{"formula": "nickel sulfide NiS", "sg": "Fm3̄m, cubic", "xc": "LDA", "average DOS within approximately ±0.4 eV of the Fermi level [states/eV per atom]": 0.659, "highest Γ-point phonon frequency of the simulation cell [cm⁻¹]": 314.6}